Relaxed structures from a DFT study of interstitial Cl at the 90° Shockley partial in Ge (Fd-3m)

They can include metastable forms and reference structures, such as a clean host or a free molecule. Learned potentials proposed many of the starting structures, and made any amorphous part.

The defect in the dipole's cell (ClGe576, net moment 1 μB), relaxed in r2SCAN:
577
Lattice="19.6666 -19.7399 -0.006 21.9507 19.7399 -0.0039 0 0 16.0607" pbc="T T T"
Ge 17.333 -16.013 0.049
Ge 17.215 -13.555 0.023
Ge 24.126 -13.551 0.037
Ge 19.52 -12.743 0.024
Ge 26.391 -12.673 0.034
Ge 12.501 -10.235 0.016
Ge 26.36 -10.235 -0.006
Ge 7.805 -6.952 0.04
Ge 10.135 -6.046 0.039
Ge 33.209 -2.902 0.007
Ge 36.985 2.894 0.041
Ge 32.316 3.678 0.014
Ge 32.196 6.151 0.012
Ge 34.503 7.025 0.019
Ge 27.432 9.431 -0.001
Ge 29.765 10.283 0.017
Ge 15.856 12.697 -0.004
Ge 22.724 12.737 0.018
Ge 18.125 13.565 0.007
Ge 25.036 13.557 0.032
Ge 18.04 16.018 0.033
Ge 20.309 16.862 0.049
Ge 21.959 -16.854 0.075
Ge 10.119 -3.522 0.064
Ge 5.287 -2.874 0.095
Ge 33.249 -0.418 0.072
Ge 39.726 -0.408 0.092
Ge 37.411 0.442 0.087
Ge 9.046 3.034 0.114
Ge 4.559 3.733 0.088
Ge 24.935 16.02 0.066
Ge 4.955 -0.412 0.245
Ge 2.607 0.423 0.16
Ge 9.486 0.654 0.541
Ge 11.855 0.671 1.5
Ge 16.419 -0.415 1.782
Ge 20.735 -3.716 1.937
Ge 13.72 -3.63 1.903
Ge 16.118 -2.865 1.907
Ge 23.059 -2.887 1.945
Ge 23.226 -0.424 1.946
Ge 18.77 0.414 1.86
Ge 26.103 2.833 1.912
Ge 19.093 2.864 1.909
Ge 12.31 3.052 1.869
Ge 28.57 3.545 1.909
Ge 21.43 3.702 1.929
Ge 14.622 3.76 1.889
Ge 14.685 6.201 1.93
Ge 16.986 7.004 1.95
Ge 10.133 7.114 1.946
Ge 13.725 -13.554 2.039
Ge 20.683 -13.563 2.04
Ge 16.04 -12.728 2.03
Ge 22.975 -12.732 2.04
Ge 15.992 -10.26 2.001
Ge 22.929 -10.277 2.002
Ge 29.787 -10.209 1.952
Ge 18.315 -9.453 1.996
Ge 11.303 -9.422 2.027
Ge 25.221 -9.43 2
Ge 32.092 -7.053 1.955
Ge 18.327 -6.991 1.963
Ge 25.233 -6.985 1.972
Ge 11.307 -6.914 2.035
Ge 20.651 -6.175 1.964
Ge 27.536 -6.161 1.957
Ge 34.373 -6.222 1.984
Ge 13.664 -6.115 1.956
Ge 34.318 -3.79 1.992
Ge 27.587 -3.715 1.961
Ge 29.906 -2.978 1.989
Ge 36.558 -2.892 2.035
Ge 25.536 0.417 1.977
Ge 28.587 6.059 1.953
Ge 21.552 6.164 1.956
Ge 30.937 6.919 2.006
Ge 23.887 6.982 1.968
Ge 23.92 9.449 1.994
Ge 30.934 9.427 2.022
Ge 17.007 9.451 1.979
Ge 12.441 10.266 1.953
Ge 19.302 10.283 1.988
Ge 26.252 10.261 2.006
Ge 19.266 12.738 2.015
Ge 26.225 12.738 2.035
Ge 21.56 13.564 2.029
Ge 18.507 -16.85 2.07
Ge 20.795 -16.02 2.076
Ge 6.596 -6.154 2.054
Ge 6.516 -3.678 2.09
Ge 8.831 -2.772 2.11
Ge 36.364 -0.423 2.111
Ge 40.777 0.426 2.13
Ge 33.491 2.834 2.06
Ge 5.703 2.896 2.107
Ge 35.788 3.72 2.061
Ge 7.921 3.832 2.109
Ge 7.864 6.264 2.052
Ge 21.458 16.022 2.06
Ge 23.749 16.85 2.08
Ge 30.512 -0.613 2.246
Ge 1.501 -0.423 2.163
Ge 34.074 0.412 2.172
Ge 6.061 0.442 2.279
Ge 8.437 -0.328 2.477
Ge 12.92 -0.311 3.583
Ge 32.603 -0.655 3.817
Ge 15.312 0.428 3.766
Ge 17.256 -3.707 3.926
Ge 19.608 -2.885 3.94
Ge 12.554 -2.762 3.901
Ge 19.839 -0.426 3.897
Ge 26.741 -0.436 3.92
Ge 22.16 0.427 3.943
Ge 29.086 0.364 3.939
Ge 15.668 2.874 3.889
Ge 22.564 2.871 3.931
Ge 17.987 3.698 3.918
Ge 24.948 3.684 3.932
Ge 11.266 3.941 3.901
Ge 11.272 6.343 3.941
Ge 13.586 7.049 3.94
Ge 17.21 -13.561 4.044
Ge 19.518 -12.74 4.043
Ge 12.463 -10.288 4.033
Ge 19.472 -10.28 4.008
Ge 26.346 -10.26 4.01
Ge 14.801 -9.454 4.004
Ge 21.781 -9.454 4.006
Ge 28.632 -9.444 3.965
Ge 14.819 -6.97 3.971
Ge 21.797 -6.997 3.975
Ge 28.625 -7.028 3.963
Ge 30.942 -6.333 3.974
Ge 17.168 -6.173 3.965
Ge 24.105 -6.161 3.976
Ge 30.946 -3.938 3.97
Ge 24.184 -3.707 3.955
Ge 33.175 -3.025 3.995
Ge 26.497 -2.884 3.964
Ge 29.63 2.784 3.996
Ge 32.098 3.526 4.023
Ge 32.089 6.045 4.021
Ge 18.099 6.157 3.952
Ge 25.048 6.153 3.968
Ge 27.412 6.933 3.969
Ge 34.424 6.947 4.034
Ge 20.412 6.99 3.966
Ge 27.433 9.426 4.003
Ge 13.585 9.47 3.958
Ge 20.444 9.451 3.993
Ge 15.873 10.289 3.984
Ge 22.758 10.272 4.005
Ge 29.766 10.279 4.032
Ge 15.836 12.729 4.011
Ge 22.725 12.734 4.032
Ge 18.115 13.567 4.024
Ge 25.037 13.554 4.046
Ge 21.956 -16.862 4.092
Ge 17.322 -16.022 4.076
Ge 24.119 -13.564 4.053
Ge 26.383 -12.692 4.05
Ge 7.807 -6.956 4.056
Ge 10.136 -6.046 4.055
Ge 10.121 -3.523 4.079
Ge 5.288 -2.876 4.11
Ge 39.666 -0.421 4.146
Ge 36.973 2.873 4.077
Ge 9.049 3.035 4.128
Ge 4.555 3.724 4.104
Ge 18.018 16.016 4.054
Ge 24.936 16.017 4.081
Ge 20.291 16.857 4.073
Ge 2.605 0.416 4.182
Ge 37.315 0.411 4.173
Ge 4.957 -0.414 4.261
Ge 9.494 0.656 4.553
Ge 11.858 0.675 5.512
Ge 16.41 -0.414 5.809
Ge 20.748 -3.712 5.949
Ge 13.718 -3.633 5.919
Ge 16.114 -2.866 5.926
Ge 30.144 -0.597 5.902
Ge 23.314 -0.413 5.923
Ge 18.758 0.416 5.896
Ge 25.652 0.426 5.921
Ge 19.097 2.865 5.925
Ge 12.312 3.055 5.885
Ge 21.437 3.704 5.944
Ge 14.623 3.765 5.903
Ge 14.685 6.205 5.944
Ge 13.667 -13.618 6.048
Ge 15.997 -12.766 6.041
Ge 15.971 -10.289 6.014
Ge 22.925 -10.282 6.018
Ge 29.783 -10.221 5.968
Ge 18.301 -9.467 6.009
Ge 11.295 -9.43 6.043
Ge 25.213 -9.439 6.013
Ge 32.09 -7.099 5.976
Ge 18.326 -7 5.976
Ge 25.223 -6.996 5.986
Ge 20.654 -6.174 5.977
Ge 27.522 -6.192 5.972
Ge 34.346 -6.211 6.013
Ge 13.659 -6.119 5.973
Ge 27.58 -3.754 5.963
Ge 34.287 -3.768 6.039
Ge 29.897 -3.026 5.963
Ge 23.077 -2.87 5.958
Ge 36.527 -2.878 6.049
Ge 33.33 2.745 6.043
Ge 26.059 2.866 5.964
Ge 28.461 3.657 5.988
Ge 28.549 6.129 6.006
Ge 21.553 6.165 5.971
Ge 30.918 6.907 6.034
Ge 16.986 7.007 5.96
Ge 23.89 6.98 5.982
Ge 10.131 7.105 5.962
Ge 23.922 9.447 6.008
Ge 30.93 9.418 6.041
Ge 17.005 9.453 5.986
Ge 12.442 10.232 5.975
Ge 19.301 10.283 6.003
Ge 26.254 10.257 6.017
Ge 19.263 12.738 6.03
Ge 26.227 12.733 6.045
Ge 21.56 13.558 6.043
Ge 18.509 -16.856 6.086
Ge 20.795 -16.023 6.092
Ge 20.682 -13.567 6.055
Ge 22.972 -12.736 6.054
Ge 11.304 -6.92 6.051
Ge 6.597 -6.156 6.067
Ge 6.519 -3.679 6.103
Ge 8.833 -2.772 6.123
Ge 36.004 -0.453 6.088
Ge 33.432 0.243 6.091
Ge 40.768 0.42 6.144
Ge 5.706 2.891 6.12
Ge 35.68 3.637 6.057
Ge 7.923 3.827 6.124
Ge 7.863 6.257 6.068
Ge 21.455 16.015 6.073
Ge 23.747 16.843 6.095
Ge 1.497 -0.431 6.181
Ge 6.073 0.44 6.289
Ge 8.446 -0.327 6.488
Ge 12.906 -0.309 7.598
Ge 15.292 0.433 7.78
Ge 17.264 -3.704 7.938
Ge 12.549 -2.762 7.915
Ge 19.89 -0.423 7.903
Ge 26.732 -0.43 7.922
Ge 29.078 0.341 7.876
Ge 22.238 0.423 7.939
Ge 15.668 2.878 7.905
Ge 17.99 3.704 7.933
Ge 11.265 3.938 7.918
Ge 12.461 -10.295 8.046
Ge 19.467 -10.285 8.021
Ge 26.347 -10.259 8.023
Ge 14.798 -9.458 8.017
Ge 21.777 -9.457 8.019
Ge 28.635 -9.448 7.982
Ge 14.821 -6.972 7.983
Ge 21.797 -6.998 7.989
Ge 28.629 -7.033 7.978
Ge 30.944 -6.336 7.974
Ge 17.173 -6.172 7.978
Ge 24.104 -6.16 7.989
Ge 30.942 -3.941 7.969
Ge 24.195 -3.705 7.966
Ge 19.621 -2.88 7.951
Ge 26.51 -2.883 7.963
Ge 29.611 2.771 7.988
Ge 22.558 2.876 7.958
Ge 24.92 3.702 7.977
Ge 18.098 6.163 7.966
Ge 25.037 6.166 7.997
Ge 11.271 6.34 7.959
Ge 13.586 7.04 7.961
Ge 20.414 6.99 7.982
Ge 27.389 6.974 8.015
Ge 20.446 9.449 8.006
Ge 13.587 9.458 7.983
Ge 27.422 9.452 8.034
Ge 15.874 10.277 7.995
Ge 22.762 10.266 8.022
Ge 29.763 10.28 8.049
Ge 15.835 12.713 8.016
Ge 22.728 12.728 8.046
Ge 18.107 13.57 8.035
Ge 21.966 -16.861 8.101
Ge 17.295 -16.035 8.074
Ge 17.195 -13.572 8.051
Ge 24.124 -13.562 8.066
Ge 19.507 -12.747 8.052
Ge 26.386 -12.69 8.064
Ge 7.806 -6.956 8.071
Ge 10.133 -6.047 8.069
Ge 10.118 -3.524 8.094
Ge 33.156 -3.006 8.078
Ge 5.291 -2.879 8.122
Ge 39.585 -0.425 8.108
Ge 37.182 0.388 8.094
Ge 36.933 2.86 8.065
Ge 9.048 3.032 8.144
Ge 32.08 3.501 8.055
Ge 4.563 3.726 8.116
Ge 32.082 6.029 8.052
Ge 34.415 6.938 8.05
Ge 25.042 13.543 8.061
Ge 18.009 16.024 8.061
Ge 24.941 16.007 8.092
Ge 20.283 16.858 8.075
Ge 2.631 0.419 8.177
Ge 4.972 -0.417 8.268
Ge 32.6 -0.633 8.377
Ge 9.489 0.654 8.573
Ge 11.853 0.674 9.532
Ge 30.312 -0.659 9.684
Ge 16.406 -0.413 9.807
Ge 13.716 -3.632 9.93
Ge 16.112 -2.865 9.934
Ge 23.351 -0.412 9.95
Ge 18.752 0.418 9.881
Ge 19.095 2.867 9.942
Ge 12.311 3.054 9.901
Ge 14.622 3.764 9.922
Ge 15.981 -10.275 10.028
Ge 22.928 -10.28 10.03
Ge 29.785 -10.218 9.988
Ge 18.309 -9.458 10.023
Ge 25.216 -9.437 10.026
Ge 32.091 -7.082 9.992
Ge 18.332 -6.993 9.99
Ge 25.228 -6.994 9.999
Ge 20.66 -6.168 9.992
Ge 27.528 -6.19 9.984
Ge 34.368 -6.245 10.029
Ge 13.659 -6.118 9.984
Ge 27.582 -3.754 9.969
Ge 20.757 -3.707 9.962
Ge 29.895 -3.047 9.958
Ge 23.088 -2.865 9.97
Ge 25.709 0.419 9.966
Ge 26.073 2.865 9.983
Ge 28.475 3.65 9.998
Ge 21.435 3.706 9.969
Ge 28.553 6.124 10.02
Ge 14.685 6.204 9.966
Ge 21.552 6.167 9.992
Ge 16.985 7.008 9.977
Ge 23.889 6.98 10.014
Ge 10.132 7.108 9.981
Ge 23.921 9.447 10.033
Ge 17.005 9.455 10.003
Ge 12.441 10.245 9.992
Ge 19.302 10.282 10.014
Ge 19.264 12.736 10.035
Ge 18.511 -16.854 10.077
Ge 20.797 -16.021 10.093
Ge 13.691 -13.588 10.062
Ge 20.684 -13.565 10.062
Ge 16.015 -12.747 10.054
Ge 22.974 -12.734 10.064
Ge 11.296 -9.428 10.056
Ge 11.305 -6.919 10.063
Ge 6.596 -6.156 10.084
Ge 34.315 -3.818 10.057
Ge 6.517 -3.68 10.119
Ge 36.539 -2.891 10.075
Ge 8.831 -2.772 10.139
Ge 40.78 0.422 10.084
Ge 33.404 2.783 10.08
Ge 5.706 2.893 10.136
Ge 35.727 3.678 10.069
Ge 7.923 3.828 10.14
Ge 7.864 6.259 10.084
Ge 30.918 6.914 10.053
Ge 30.929 9.423 10.057
Ge 26.254 10.256 10.055
Ge 26.227 12.733 10.073
Ge 21.561 13.56 10.051
Ge 21.458 16.017 10.076
Ge 23.75 16.844 10.097
Ge 1.504 -0.428 10.15
Ge 36.175 -0.436 10.176
Ge 33.784 0.328 10.284
Ge 6.069 0.441 10.305
Ge 8.44 -0.329 10.507
Ge 12.913 -0.31 11.614
Ge 29.341 0.323 11.817
Ge 15.304 0.428 11.794
Ge 17.259 -3.704 11.948
Ge 12.552 -2.762 11.929
Ge 19.846 -0.424 11.895
Ge 26.901 -0.432 11.925
Ge 22.171 0.428 11.908
Ge 15.666 2.874 11.921
Ge 17.984 3.701 11.948
Ge 11.266 3.94 11.935
Ge 19.48 -10.271 12.034
Ge 26.351 -10.253 12.038
Ge 14.806 -9.448 12.03
Ge 21.789 -9.446 12.032
Ge 28.638 -9.432 11.999
Ge 14.822 -6.965 11.996
Ge 21.808 -6.988 12.003
Ge 28.636 -7.012 11.997
Ge 30.951 -6.3 11.992
Ge 17.171 -6.169 11.989
Ge 24.118 -6.151 12.003
Ge 30.96 -3.896 11.988
Ge 24.206 -3.694 11.978
Ge 19.61 -2.882 11.957
Ge 26.525 -2.868 11.967
Ge 29.691 2.774 11.969
Ge 22.568 2.872 11.978
Ge 24.953 3.68 12.011
Ge 25.048 6.15 12.023
Ge 18.096 6.16 11.981
Ge 11.272 6.343 11.977
Ge 20.41 6.992 11.998
Ge 13.584 7.053 11.98
Ge 13.585 9.475 12.004
Ge 20.443 9.452 12.022
Ge 15.879 10.277 12.018
Ge 22.757 10.274 12.038
Ge 15.849 12.711 12.044
Ge 18.125 13.561 12.049
Ge 21.956 -16.86 12.112
Ge 17.343 -16.008 12.081
Ge 24.122 -13.56 12.079
Ge 17.222 -13.549 12.061
Ge 19.528 -12.731 12.064
Ge 26.386 -12.686 12.079
Ge 12.47 -10.279 12.06
Ge 7.806 -6.954 12.087
Ge 10.134 -6.046 12.084
Ge 10.119 -3.523 12.109
Ge 33.214 -3.038 12.081
Ge 5.288 -2.875 12.136
Ge 39.737 -0.414 12.104
Ge 37.428 0.438 12.079
Ge 37 2.89 12.068
Ge 32.135 3.544 12.065
Ge 4.556 3.727 12.13
Ge 32.107 6.058 12.065
Ge 27.415 6.925 12.057
Ge 34.439 6.961 12.064
Ge 27.434 9.422 12.064
Ge 29.765 10.281 12.067
Ge 22.724 12.736 12.06
Ge 25.036 13.556 12.077
Ge 18.035 16.01 12.073
Ge 24.936 16.019 12.107
Ge 20.306 16.856 12.087
Ge 2.603 0.417 12.182
Ge 9.049 3.034 12.16
Ge 4.954 -0.413 12.278
Ge 32.808 -0.651 12.382
Ge 9.488 0.655 12.588
Ge 11.854 0.671 13.547
Ge 30.615 -0.599 13.683
Ge 16.415 -0.415 13.829
Ge 13.719 -3.63 13.946
Ge 23.263 -0.424 13.895
Ge 18.764 0.416 13.905
Ge 25.596 0.4 13.855
Ge 12.31 3.052 13.917
Ge 14.621 3.761 13.936
Ge 15.995 -10.256 14.041
Ge 22.935 -10.27 14.046
Ge 29.788 -10.206 14.003
Ge 18.318 -9.449 14.036
Ge 25.227 -9.422 14.041
Ge 18.331 -6.988 14.002
Ge 25.243 -6.976 14.015
Ge 32.094 -7.043 14.015
Ge 20.655 -6.173 14.002
Ge 13.664 -6.114 14
Ge 27.548 -6.146 14.004
Ge 20.74 -3.713 13.969
Ge 27.609 -3.697 13.98
Ge 16.117 -2.865 13.951
Ge 23.065 -2.884 13.974
Ge 29.933 -2.949 13.976
Ge 26.117 2.82 14.023
Ge 19.091 2.866 13.954
Ge 21.427 3.704 13.977
Ge 14.685 6.202 13.978
Ge 21.549 6.166 14.004
Ge 16.986 7.002 13.993
Ge 23.884 6.984 14.022
Ge 10.133 7.116 13.996
Ge 17.01 9.446 14.019
Ge 23.918 9.451 14.044
Ge 12.44 10.273 14.012
Ge 19.303 10.282 14.033
Ge 18.516 -16.844 14.103
Ge 20.803 -16.015 14.115
Ge 20.689 -13.558 14.081
Ge 13.732 -13.548 14.071
Ge 16.047 -12.723 14.065
Ge 22.98 -12.726 14.081
Ge 11.304 -9.421 14.072
Ge 11.307 -6.913 14.078
Ge 6.595 -6.152 14.099
Ge 34.381 -6.23 14.055
Ge 34.331 -3.801 14.091
Ge 6.514 -3.676 14.135
Ge 36.571 -2.895 14.076
Ge 36.43 -0.422 14.099
Ge 34.16 0.413 14.082
Ge 40.807 0.433 14.137
Ge 33.51 2.827 14.051
Ge 28.59 3.51 14.06
Ge 35.8 3.726 14.069
Ge 28.597 6.036 14.063
Ge 7.864 6.265 14.099
Ge 30.941 6.918 14.072
Ge 30.934 9.427 14.071
Ge 26.25 10.264 14.06
Ge 19.27 12.736 14.057
Ge 26.223 12.74 14.083
Ge 21.563 13.564 14.071
Ge 21.464 16.021 14.097
Ge 23.753 16.851 14.119
Ge 8.83 -2.771 14.154
Ge 1.519 -0.421 14.19
Ge 5.7 2.896 14.151
Ge 7.92 3.832 14.155
Ge 6.055 0.442 14.319
Ge 8.432 -0.327 14.52
Ge 12.914 -0.311 15.629
Ge 15.304 0.428 15.81
Ge 12.553 -2.763 15.946
Ge 19.878 -0.423 15.919
Cl 28.289 -0.022 15.897
Ge 22.219 0.421 15.944
Ge 15.667 2.873 15.935
Ge 11.264 3.939 15.948
Ge 21.768 -9.476 16.049
Ge 14.831 -9.42 16.047
Ge 28.65 -9.407 16.013
Ge 21.765 -7.03 16.019
Ge 28.659 -6.979 16.011
Ge 14.837 -6.946 16.013
Ge 17.184 -6.157 16.007
Ge 24.064 -6.226 16.019
Ge 30.966 -6.22 16.016
Ge 24.104 -3.798 15.995
Ge 30.964 -3.792 16.018
Ge 17.268 -3.695 15.966
Ge 26.401 -3.042 15.996
Ge 19.622 -2.878 15.977
Ge 26.17 -0.64 15.962
Ge 30.978 0.419 16.02
Ge 30.014 2.775 16.032
Ge 22.56 2.871 15.981
Ge 17.985 3.7 15.964
Ge 24.93 3.685 15.994
Ge 18.096 6.159 15.999
Ge 25.047 6.153 16.021
Ge 11.271 6.341 15.989
Ge 27.409 6.937 16.035
Ge 13.584 7.048 15.989
Ge 20.409 6.991 16.013
Ge 13.587 9.47 16.01
Ge 20.444 9.451 16.039
Ge 15.882 10.267 16.031
Ge 19.464 -10.289 16.051
Ge 22.757 10.275 16.053
